DFT results

alpha-CoI2 [P-3m1] (transition: Néel) was studied in r2SCAN linear response, where its paramagnetic Curie temperature θp from linear-response theory equals -47 K. Experimentally, it has a Curie-Weiss temperature of 0 K (fit above 195 K).